Q: What does HSE06 ΔSCF give for a Si atom (bonded to 1 H at 1.49 Å and 3 Si at 2.28 to 2.33 Å; bonded to the added H; 1.0 Å into the Si0.75Ge0.25 from the interface) at interstitial H (charge -1; at the interface) in a stack of SiO₂/Si₀.₇₅Ge₀.₂₅(110) stack with the Si₀.₇₅Ge₀.₂₅ coherently strained to silicon (remark: atoms' shifts narrowly missed their lab check; one small model of the interface; the frozen core made Si's shifts 12% too large in test molecules)?
A: The core-level Si 2p binding-energy shift (relative to the same atom without the defect) is -1.63 eV.

Task: estimate the r²SCAN result for a Zn atom (bonded to 4 O; to 5 O without the defect; 2.42 Å from the defect) at an O vacancy (charge 0; the missing O was bonded to 2 In, 1 Ga and 1 Zn; nearest metals In at 2.0 Å, In at 2.1 Å, Ga at 2.4 Å, Zn at 2.4 Å and In at 3.2 Å) in InGaZnO₄ in the amorphous state (remark: such values missed their lab check; a learned potential made the glass).
Answer: quadrupole coupling C_Q of ⁶⁷Zn -20.3 MHz and field-gradient asymmetry η 0.72

Task: estimate the transition-state theory on optB88-vdW//r2SCAN+rVV10 result for the reaction Mo(cht)(CO)3 → Mo(cht)(CO)2* + CO* (Mo(cht)(CO)3 = tricarbonyl(cycloheptatriene)molybdenum) at a full inhibitor layer of acetic acid (bound by AcOH → C2H3O2* + ½ H2; 7.4 per nm²) on bare (110) face of tungsten (1.48 nm² cell, gas at 10 Pa) (remark: not checked against measurements; from a constrained structure, not a true saddle; with estimated vibrations).
Answer: log10 of the rate constant of the reaction from the adsorbed state in s⁻¹ (250 °C) -51.7

Task: estimate the CCSD(T)//ωB97X-D3(BJ) result for cleavage of the AlOCl–Cl bond in gas-phase AlOCl₂ (remark: not checked against measurements).
Answer: bond dissociation energy at 0 K 3.17 eV

Task: estimate the dielectric-dependent range-separated hybrid r2SCAN result for N adsorbed on free-standing single-layer h-BN (remark: the conduction band edge is a weakly bound state; such values missed their lab check).
Answer: transition level below conduction band (+1/0) 6.16 eV and transition level below conduction band (0/-1) 3.93 eV

Task: estimate the RPBE ΔSCF on r2SCAN+rVV10 geometries result for a surface Ni atom (bonded to 4 Si, and to N of the adsorbate; level with the adsorbate-free surface's top heavy atom) beside adsorbed atomic N on clean NiSi(010) slab (Miller indices referred to the Pnma cell with b shortest) (coverage 0.89 per nm²) (remark: its lab check passed, but had no case like this; the thin slab distorts; the surface is metastable, as it has a lower form; its calibration, in a metal, may not carry over).
Answer: core-level Ni 2p3/2 binding energy (from the Fermi level, calibrated to one measured line) 852.71 eV

Task: estimate the scalar-relativistic Hartree-Fock result for a neutral Mg atom interacting with a neutral Br atom in vacuum (lowest electronic state found, relative to the separate atoms) (remark: not checked against measurements).
Answer: interaction energy (0.2 Å apart) 8048.9 eV, interaction energy (0.25 Å apart) 5056.0 eV, interaction energy (0.3 Å apart) 3311.1 eV, interaction energy (0.35 Å apart) 2248.0 eV, interaction energy (0.4 Å apart) 1584.9 eV and interaction energy (0.45 Å apart) 1158.6 eV

Task: estimate the ωB97X-D3(BJ) result for gaseous BCl3(PH3)⁺ (doublet, in loosely held pieces, cation of: trichloro(phosphine)boron) (remark: DFT may falsely share the charge between the ion's pieces).
Answer: shortest B-Cl distance 1.699 Å and B-P distance 3.422 Å

Q: What does ωB97X-D3(BJ) give for gaseous RuH⁺ (quintet, cation of: ruthenium monohydride) (remark: a ground state's spin is unsure)?
A: The zero-point energy is 0.119 eV and the harmonic wavenumber is 1923 cm-1.

Task: estimate the r2SCAN+rVV10 result for monoclinic (P21/c) Hf0.5Zr0.5O2 with La on 6.25% of the cation sites, Al on 6.25% of the cation sites and compensating vacancies on 3.12% of the O sites (stress-free, one quasi-random Hf14Zr14La2Al2O62 cell).
Answer: density 7.603 g/cm³ and effective polar phonon frequency 318 cm-1

Task: estimate the rev-vdW-DF2 result for the reaction SiCl2N(CH3)2* → SiClN(CH3)2* + Cl* on Si-terminated C54-TiSi2(111).
Answer: Si-Cl distance in the transition state (breaking bond) 2.70 Å, magnitude of the transition state's imaginary frequency (rigid slab) 89 cm-1, net Bader charge on the adsorbate in the transition state -0.85 e and zero-point correction to the forward barrier -0.02 eV

Q: What does RPBE//rev-vdW-DF2 give for the reaction MoO2Br2* → MoOBr2* + O* on Mo(110) precovered with 10.7 O per nm² (1.12 nm² cell) (remark: the layer rearranges into a higher form than its reference, and a lower one may exist; it may split as it lands; the layer has a lower arrangement that the search missed; the saddle has no imaginary mode on a rigid slab; an earlier saddle may be higher)?
A: The activation barrier from the adsorbed reactant is 0.93 eV.

Q: What does harmonic transition-state theory on rev-vdW-DF2 give for the reaction Al(CH3CH(CH2)CH3)(Cp)* → Al(Cp)* + CH3CH(CH2)CH3* on Al-terminated Al3Ta(110) (remark: this method missed its lab check on barriers; an earlier saddle may be higher)?
A: The log10 of the forward rate constant in s⁻¹ (200 °C) is 8.4, the log10 of the forward rate constant in s⁻¹ (300 °C) is 9.2, the log10 of the forward rate constant in s⁻¹ (400 °C) is 9.8 and the log10 of the backward rate constant in s⁻¹ (300 °C, per site at unit coverages) is 10.2.

Task: estimate the HSE06 ΔSCF on r2SCAN+rVV10 geometries result for an F atom (in CF2; bonded to C; one of 2 alike) of reacted CF2 (turned into CHF2O (with OH from the slab, on Si)) on silanol-terminated SiO₂ (α-cristobalite, (101) face) with 4.9 single ≡Si–OH sites per nm² (coverage 0.61 per nm²) (remark: its lab check passed, but had no case like this; other products may be lower).
Answer: core-level F 1s binding energy (from the vacuum level of the adsorbate-free surface, calibrated to one measured line) 692.46 eV

Task: estimate the PBE0-D3(BJ) on r2SCAN+rVV10 geometries result for the reaction Y-O + H2O → Y-OH + H-O of one molecule with one Y-O bond in Y₂O₃ in the amorphous state (mean over 3 typical bonds) (remark: the same calculation in r2SCAN+rVV10 missed its lab check on reaction energies; a learned potential made the glass; the search is unsure in glasses with a metal; many such bonds gave no path; at some sites the attacked bond doesn't fully break).
Answer: reaction energy (from the free gas and the empty glass, negative if favourable) -0.80 eV

Q: What does PBEsol on HSE06 geometries give for a Fe interstitial defect (Feᵢ) in baddeleyite-type HfO₂ (charge +3, spin 3/2, about Ci symmetry, nucleus: O with 4 Hf at 2.16 to 2.28 Å, 2.58 Å from the atom with the most spin, mean of 2 alike)?
A: The isotropic ¹⁷O hyperfine coupling a is -5.41 MHz, the axial ¹⁷O hyperfine coupling b (A∥ = a + 2b) is -2.62 MHz, the quadrupole coupling eQVzz/h of ¹⁷O is 1.35 MHz and the net spin on the atom (in its Voronoi cell) is 0.041 electrons.